Computed values

HfPdCuIn [F-43m, No. 216], +3% biaxial strain parallel to (110)
functional: HSE03
density of states within about 0.2 eV of the Fermi level: 0.330 states/eV per atom
mean Fermi velocity: 5.729 10⁵ m/s
energy relative to the unstrained cell: 20.72 meV/atom
mean in-plane stress, positive in tension: 6.110 GPa

AgYZn4 [P6/mmm, No. 191]
functional: AM05
density of states within about 0.2 eV of the Fermi level: 0.438 states/eV per atom

La2Cu2Zn [Immm, No. 71]
functional: DFT-PBEsol
density of states within about 0.2 eV of the Fermi level: 0.841 states/eV per atom
shear modulus (Hill average): 18.31 GPa
Young's modulus (Hill average): 50.24 GPa
Drude plasma energy (mean over directions): 3.499 eV
resistivity times mean free path, ρλ (mean over directions): 15.08 10⁻¹⁶ Ω m²
Poisson's ratio (Hill average): 0.372

PdNi2Ga [P4/mmm, No. 123], +1.6% biaxial strain parallel to (110)
functional: DFT-r2SCAN
density of states within about 0.2 eV of the Fermi level: 0.630 states/eV per atom
mean Fermi velocity: 2.996 10⁵ m/s
spin polarisation near the Fermi level: -65.48 %
largest spin moment on one atom: 0.494 μB
energy relative to the unstrained cell: 6.527 meV/atom
mean in-plane stress, positive in tension: 5.131 GPa

MgCd2Sb2 [P-3m1, No. 164]
functional: DFT-r2SCAN
density of states within about 0.2 eV of the Fermi level: 0.142 states/eV per atom

Pd2Si3 [P63/mmc, No. 194]
functional: rev-vdW-DF2
density of states within about 0.2 eV of the Fermi level: 0.295 states/eV per atom

AuCd-type MoPt
functional: DFT-PBEsol
density of states within about 0.2 eV of the Fermi level: 0.716 states/eV per atom
mean Fermi velocity: 3.766 10⁵ m/s
shear modulus (Hill average): 156.5 GPa
Young's modulus (Hill average): 401.3 GPa
Poisson's ratio (Hill average): 0.282
longitudinal speed of sound in a polycrystal: 5.633 km/s

ordered Pd4Te0.5S0.5 [P-4, No. 81], -2.4% equibiaxial strain in (001), other strain components zero
functional: rMS-RPBEl
density of states within about 0.2 eV of the Fermi level: 0.439 states/eV per atom

AuAl [P-6m2]
functional: HSE12s
density of states within about 0.2 eV of the Fermi level: 0.242 states/eV per atom
mean Fermi velocity: 13.26 10⁵ m/s

WAs2 [C2/m, No. 12], -1% biaxial strain parallel to (001)
functional: DFT-r2SCAN
density of states within about 0.2 eV of the Fermi level: 0.326 states/eV per atom
energy relative to the unstrained cell: 3.161 meV/atom
mean in-plane stress, positive in tension: -3.162 GPa

HfPtNiZn [F-43m, No. 216], -1% biaxial strain parallel to (111)
functional: DFT-PBEsol
density of states within about 0.2 eV of the Fermi level: 0.556 states/eV per atom
mean Fermi velocity: 5.095 10⁵ m/s
energy relative to the unstrained cell: 2.289 meV/atom
mean in-plane stress, positive in tension: -2.301 GPa

ScPt2Al3 [P6/mmm, No. 191], cell parameters taken from YPt2Al3
functional: DFT-HSE06
density of states within about 0.2 eV of the Fermi level: 0.383 states/eV per atom